Simulation summary

DFT-r2SCAN gives an In atom (with a share of the trapped electrons; neighbours O at 2.13, 2.15, 2.21, 2.40 and 2.43 Å; nearest metal In at 2.84 Å; 3.62 Å from the defect) at interstitial H (charge -1; as a hydroxyl; nearest metals Zn at 2.4 Å, Zn at 2.5 Å, In at 2.6 Å, Zn at 3.0 Å and Ga at 3.4 Å) in non-crystalline InGaZnO₄ (remark: not checked against measurements; a learned potential made the glass; metals trap two of the electrons, and in HSE06 such forms are almost never as stable as charge +1; without the cell's charged background, about 0.2 eV higher per unit of positive charge; with the core hole its sign may differ) a ΔEB(In 1s, initial state) with respect to the pristine-film In average of 0.16 eV and an initial-state In 1s core-level binding energy shift relative to the same atom in the defect-free structure of 0.15 eV.